tetragonal Pd5Zn2Al (I4/mmm), (100) facet, 6.0 Å film | DFT-PBEsol (remark: doubtful) | DOS near E_F (about ±0.2 eV) 0.447 states/eV per atom
cubic Li2CdSb (Fm-3m), (110) facet, 7.1 Å film | DFT (LDA) | DOS near E_F (about ±0.2 eV) 0.301 states/eV per atom
orthorhombic Au8AgIn2 (Immm), (001) facet, 17.7 Å film | DFT-HSE06 | DOS near E_F (about ±0.2 eV) 0.275 states/eV per atom
PdIn, (001) slab, about 10 Å thick, with Sn for the outermost In | GAM (remark: doubtful) | DOS near E_F (about ±0.2 eV) 0.374 states/eV per atom
tetragonal CrMnAl (I4mm) | DFT-r2SCAN | DOS near E_F (about ±0.2 eV) 0.500 states/eV per atom | Fermi velocity averaged over the Fermi surface 3.360 10⁵ m/s
tetragonal Ti2Ga5 (P4/mbm), (100) facet, 18.1 Å film | PBEsol+D3(BJ)+SOC | DOS near E_F (about ±0.2 eV) 0.749 states/eV per atom
ScCl (R-3m) | HSE06+D3(BJ) | DOS near E_F (about ±0.2 eV) 1.047 states/eV per atom | Fermi velocity averaged over the Fermi surface 1.773 10⁵ m/s
HfZr2 (P6/mmm) | r2SCAN+D3(BJ)-ATM | DOS near E_F (about ±0.2 eV) 0.704 states/eV per atom | Fermi velocity averaged over the Fermi surface 3.829 10⁵ m/s
tetragonal Fe2Al (I4/mmm), (101) facet, 13.6 Å film | HISS | DOS near E_F (about ±0.2 eV) 0.232 states/eV per atom | spin polarisation in the vicinity of the Fermi level 10.50 % | maximum spin magnetic moment on a single atom 3.051 Bohr magnetons
tetragonal FeIr5In4 (P4/mmm), (101) facet, 11.9 Å film | DFT-HSE06 | DOS near E_F (about ±0.2 eV) 0.355 states/eV per atom | spin polarisation in the vicinity of the Fermi level -10.63 % | maximum spin magnetic moment on a single atom 3.607 Bohr magnetons
Hf5In3, (110) film, about 11 Å thick ({100} on the underlying cubic axes), with Ga for the outermost In | DFT-HSE06 | DOS near E_F (about ±0.2 eV) 0.730 states/eV per atom
SrMgGa4, (10-10) film, about 12 Å thick (on the ordered crystal's own axes) | MS-PBEl (remark: doubtful) | DOS near E_F (about ±0.2 eV) 0.380 states/eV per atom
orthorhombic BaMg5Pt2 (Immm) | DFT-PBEsol | DOS near E_F (about ±0.2 eV) 0.531 states/eV per atom
tetragonal Ta8Ni (I4/mmm) | DFT-PBEsol | DOS near E_F (about ±0.2 eV) 0.868 states/eV per atom | Hill-averaged shear modulus G_H 72.34 GPa | modulus of elasticity (Hill average) 194.6 GPa | elastic stiffness constant C11 297.9 GPa | elastic stiffness constant C12 166.4 GPa | elastic stiffness constant C13 167.4 GPa
cubic Y6Al2N (Fm-3m), (111) facet, 11.0 Å film | DFT-r2SCAN | DOS near E_F (about ±0.2 eV) 1.010 states/eV per atom
hexagonal Sc6RuGa2 (P-62m), (10-10) facet, 6.6 Å film | HSE12 | DOS near E_F (about ±0.2 eV) 0.700 states/eV per atom